HSE06 on r2SCAN geometries predicts that an O atom (of a hydroxyl; neighbours Ga at 1.84 Å (which has 4 O), Ga at 1.99 Å (3 O); H at 1.017 Å; 1.02 Å from the defect) at interstitial H (charge -1; as a hydroxyl; nearest metals Ga at 2.4 Å, Ga at 2.4 Å, Zn at 2.5 Å, In at 3.1 Å and In at 3.2 Å) in a-InGaZnO4 (cooling rate 3 K/ps) (remark: such values missed their lab check; a learned potential made the glass; metals trap two of the electrons, and in HSE06 such forms are almost never as stable as charge +1; includes a lasting rearrangement of the glass) has a ¹⁷O quadrupole coupling constant (C_Q) of 4.69 MHz and an electric field gradient asymmetry parameter of 0.76.